rhombohedral Hf6InN in R-3; HSE06; computed electronic band gap 0.00 eV
Sc6PtCd in F4132; r2SCAN; mass density 5.63 g/cm³; E_compound − E_competing phases 163 meV per atom; cohesion energy 4.19 eV atom⁻¹; total DOS at the Fermi energy 0.94 per eV per atom